alpha-Al2O3 [R-3c], vacancy of O, charge -1, spin 1/2, about C1 symmetry, nucleus: Al with 5 O at 1.89 to 2.04 Å, with the most spin
functional: HSE06 hybrid DFT
remark: this charge is never the stable one
²⁷Al quadrupolar coupling constant: -9.12 MHz
ηQ: 0.41
Voronoi atomic spin population ρ: 0.234 electrons
s-orbital spin population in the atom's PAW sphere: 0.076 electrons
spin-up minus spin-down p occupation in the atom's PAW sphere: 0.052 electrons
Nd↑ − Nd↓ in the atom's PAW sphere: 0.009 electrons

aluminum nitride, Si at the N position, charge +2, spin 3/2, about C3v symmetry, nucleus: Al with 3 N at 1.84 Å and 1 Si at 2.39 Å, 2.39 Å from the atom with the most spin, mean of 3 alike
functional: PBEsol on HSE06 geometries
²⁷Al quadrupolar coupling constant: 15.0 MHz
Voronoi atomic spin population ρ: 0.156 electrons